Calculated properties

## silicon atom hopping along the O-Si⁴⁺-O linkage at a thick interface between Si(001) and SiO2 (model A, around site 18, Si-O-Si bond angles of 136° and 129°) at a strain of +0.7%
r2SCAN (VASP, relaxed) results
energy of formation relative to the atom in the silicon crystal: 4.11 eV
migration barrier height ΔEm: 1.13 eV

## O on Re(0001)
BEEF-vdW (Quantum ESPRESSO, free layers: 2, layers: 4) results
oxygen adsorption energy (θ = 1/4 ML): -3.52 eV
energy of adsorption of additional oxygen from 1/4 up to 1/2 monolayer coverage: -3.42 eV
differential O chemisorption energy (1/2 → 1 ML): -3.01 eV
perpendicular O–substrate stretch at θ = 1/4 ML: 516 cm-1

## sulfur dopant at void site 1, surrounded by 3 Ti and 6 Si atoms, in an amorphous Ti0.50Si0.50 contact layer on silicon (wide sample 1)
a tunnelling model on r2SCAN (VASP, unrelaxed) results
log₁₀ of contact resistivity ρc in Ω-cm²: -9.35

## Σ = 3 (112) molybdenum grain boundary decorated with oxygen at both interstitial void 3 and the compressed substitutional site in a cell enlarged 2-fold
PET-MAD (a learned potential) results
segregation energy normalised per defect: -1.00 eV
grain boundary energy: -0.729 J/m^2
excess free volume: 0.795 Å

## chemisorbed oxygen on Ni(111) with +5% lattice strain
r2SCAN (our DFT code) results
oxygen adsorption energy (θ = 1/4 ML): -2.63 eV
energy of adsorption of additional oxygen from 1/4 up to 1/2 monolayer coverage: -2.15 eV
differential O chemisorption energy (1/2 → 1 ML): -0.686 eV
perpendicular O–substrate stretch at θ = 1/4 ML: 453 cm-1

## Σ19(331) grain boundary in Ir with Si in hole 1 and H in hole 2
PET-MAD (a learned potential) results
segregation energy normalised per defect: -0.777 eV
grain boundary energy: -0.232 J/m^2
excess free volume: 0.898 Å

## oxygen on Ir(111), after 1 L of O2 at 400 K
PET-MAD (a learned potential) results
differential O adsorption energy at the final coverage: -2.59 eV
average E_ads of O: -2.76 eV

## boron incorporated in the film on the silicon site surrounded by 4 titanium and 4 silicon atoms (site 2) in sample 3 of silicon contacted with amorphous Ti0.50Si0.50
r2SCAN (our DFT code, on VASP's structure) results
segregation energy E_seg from the bulk: -0.218 eV
ΔSBH for electrons: 0.0593 eV

## Al substituting for Ge in plane 1 at the interface of amorphous Ti0.33(Si,Ge)0.67 on Si0.5Ge0.5 (site 3, with 2 Ti, 1 Ge and 2 Si neighbors, sample 3)
a tunnelling model on HSE06 with spin–orbit coupling results
log₁₀ of contact resistivity ρc in Ω-cm²: -9.00

## interfacial C hop in Si(110)/SiO2 (strain -5.0%, model D, entry 20, path Si1+ → Si1+ → O, Si-Si = 2.33 Å, Si-O-Si = 130 deg)
PET-MAD (a learned potential) results
energy of formation relative to the atom in the silicon crystal: 1.77 eV
migration barrier height ΔEm: 2.14 eV

## oxygen on a monolayer of Pd on Au(111), after 1000 L of O2 at 350 K
kinetic Monte Carlo on the mean of r2SCAN and BEEF-vdW results
atomic oxygen coverage Θ: 0.25 ML

## Ga substituting for Si in plane 3 (site 1, 4 Si neighbors) at the a-Ti0.50Si0.50/Si interface, sample 7
DFT-r2SCAN results
volume change on adding the dopant: 1.32 Å³
post-dopant-removal residual energy: 0.00036 eV
residual volume change after dopant removal (absolute value): 0.011 Å³

## S diffusion via the O–Si⁴⁺–S_O path in a-SiO2 (model A, around site 79, ∠Si–O–Si = 137° and 138°)
DFT-HSE06 results
energy of formation relative to the atom in the silicon crystal: 0.792 eV
site energy difference (final site minus initial site): -1.61 eV
migration barrier height ΔEm: 1.11 eV

## insertion of P(NH2) into the H3Ge–OH bond
MP2 (PySCF) results
energy change of the reaction: -222.98 kJ/mol

## a Σ27(115) grain boundary in Co with H in hole 1 and H in hole 3 and P for its tight atom
PET-OMATPES (a learned potential) results
segregation energy normalised per defect: -0.428 eV
grain boundary energy: -0.0730 J/m^2
excess free volume: 0.812 Å

## insertion of Al(CH3) into the H3Si–SiH2Cl bond
CCSD(T) at the basis limit results
insertion barrier relative to separated reactants: 65.54 kJ/mol
energy change of the reaction: -111.73 kJ/mol
singlet–triplet separation of the inserting reagent: 205.22 kJ/mol

## substitutional B on Si site 1 (1 Ge and 3 Si neighbors) in layer 5 of the a-Ti0.33(Si,Ge)0.67/Si0.5Ge0.5 interface (sample 4)
r2SCAN (VASP, relaxed, k points: 6) results
segregation energy E_seg from the bulk: -0.302 eV
ΔSBH for electrons: 0.900 eV
volume change on adding the dopant: -11.5 Å³

## oxygen diffusing via Si⁰–Si³⁺–O at the SiO2/Si(111) interface (model E, entry 33, Si–Si bond length 2.43 Å, Si–O–Si bond angle 131°)
DFT-HSE06 results
energy of formation relative to the atom in the silicon crystal: -2.01 eV
site energy difference (final site minus initial site): 6.56 eV
migration barrier height ΔEm: 7.20 eV

## As substituting for Ge in plane 3 (site 1, 4 Ge neighbors) at the a-Ti0.50Ge0.50/Ge interface, sample 2
r2SCAN (VASP, relaxed) results
segregation energy E_seg from the bulk: -0.493 eV
ΔSBH for electrons: -0.377 eV
volume change on adding the dopant: 5.12 Å³

## P hopping along Si³⁺-O-Si⁴⁺ at a Si(110)/SiO2 interface, model A (across 19: Si-O-Si 143°) at +4.4% strain
PET-MAD (a learned potential) results
site energy difference (final site minus initial site): 0.0973 eV
migration barrier height ΔEm: 1.18 eV

## oxygen on Zn(0001)
the mean of r2SCAN and BEEF-vdW results
oxygen adsorption energy (θ = 1/4 ML): -1.78 eV
energy of adsorption of additional oxygen from 1/4 up to 1/2 monolayer coverage: -1.34 eV
differential O chemisorption energy (1/2 → 1 ML): 1.25 eV
work function shift at 1/4 ML coverage: 1.45 eV
perpendicular O–substrate stretch at θ = 1/4 ML: 416 cm-1
energy change on swapping the surface and subsurface layers under oxygen: 0.00 eV per atom

## insertion of CHF into the H3C–SiH3 bond
CCSD(T) (Psi4, basis: jun-cc-pV(T+d)Z) results
insertion barrier relative to separated reactants: 20.36 kJ/mol
energy change of the reaction: -319.82 kJ/mol
singlet–triplet separation of the inserting reagent: 60.34 kJ/mol

## Σ11(113) grain boundary in copper with carbon both occupying interstice 1 and replacing the host atom at the large-volume site
LDA (SIESTA, on a learned potential's structure, single-ζ) results
area-specific resistance (ASR): 1.148 fΩ m²

## nitrogen jump along Si(IV)-O-Si(IV) in amorphous SiO2 model A (across bridge 2, Si-O-Si bond angle of 123°)
r2SCAN (VASP, on a learned potential's structure) results
site energy difference (final site minus initial site): -0.105 eV
migration barrier height ΔEm: 0.137 eV

## substitutional Se on Si site 2 (1 Ge and 3 Si neighbors) in layer 3 of the a-Ti0.50(Si,Ge)0.50/Si0.5Ge0.5 interface (sample 13)
DFT-r2SCAN results
volume change on adding the dopant: 8.68 Å³
post-dopant-removal residual energy: 0.00095 eV
residual volume change after dopant removal (absolute value): 0.096 Å³

## a Σ27(115) grain boundary in Rh with O in hole 1 and Cl for its roomy atom
r2SCAN (our DFT code, relaxing) results
segregation energy normalised per defect: -2.06 eV
grain boundary energy: -2.09 J/m^2
excess free volume: 1.56 Å
area-specific resistance (ASR): 0.6944 fΩ m²

## Σ5(310) GB in cobalt (second configuration) containing hydrogen and silicon interstitials at sites 1 and 3 respectively
PET-OMATPES (a learned potential) results
segregation energy normalised per defect: -0.603 eV
grain boundary energy: 0.782 J/m^2
excess free volume: 0.803 Å

## S for Ge in plane 4 (site 5, with 1 Ge and 3 Si as neighbours) at a contact of amorphous Ti0.50(Si,Ge)0.50 on Si0.5Ge0.5, wide sample 3
r2SCAN (our DFT code, unrelaxed) results
segregation energy E_seg from the bulk: -0.882 eV
ΔSBH for electrons: -0.460 eV

## Se for Ge in plane 2 (site 3, with 1 Ti and 4 Ge as neighbours) at a contact of amorphous Ti0.50Ge0.50 on Ge, sample 1
a tunnelling model on r2SCAN (VASP, relaxed) results
log₁₀ of contact resistivity ρc in Ω-cm²: -9.51

## Si(110)/SiO2 interfacial C hop (model D, path CH2–Si⁴⁺–CH2 around site 25, CH2 in place of O, θ(Si–O–Si) = 141°, 127°)
PET-MAD (a learned potential) results
site energy difference (final site minus initial site): 0.853 eV
migration barrier height ΔEm: 3.98 eV

## sample 3 of the contact of amorphous Ti0.33(Si,Ge)0.67 on Si0.5Ge0.5 with Ge replaced by P at plane 2, site 3 (1 Ge and 3 Si neighbours)
a tunnelling model on HSE06 with spin–orbit coupling results
log₁₀ of contact resistivity ρc in Ω-cm²: -9.43

## oxygen on a monolayer of Rh on Rh on Ru(0001) at -2% strain
PET-MAD (a learned potential) results
oxygen adsorption energy (θ = 1/4 ML): -2.86 eV
energy of adsorption of additional oxygen from 1/4 up to 1/2 monolayer coverage: -2.38 eV
differential O chemisorption energy (1/2 → 1 ML): -1.10 eV
perpendicular O–substrate stretch at θ = 1/4 ML: 526 cm-1